Calculated properties

compound & theory & internuclear separation of the reacting Mo–I bond in the first reactant [angstrom] & Mayer bond order (MBO) of the reactive Mo–I bond in the first reactant & Mo Hirshfeld charge (first reactant) [e] & internuclear distance of the reacting Al–N bond in the second reactant [angstrom] & Al–N Mayer bond order in the second reactant (reacting bond) & net atomic charge of Al in the second reactant from Hirshfeld analysis [e] \\
\hline
gas-phase ligand exchange MoO2I2 + Al(N(CH3)2)3 → MoO2(N(CH3)2)I + Al(N(CH3)2)2I & ωB97X-D3(BJ) & 2.57 & 1.12 & 0.75 & 1.78 & 1.11 & 0.58 \\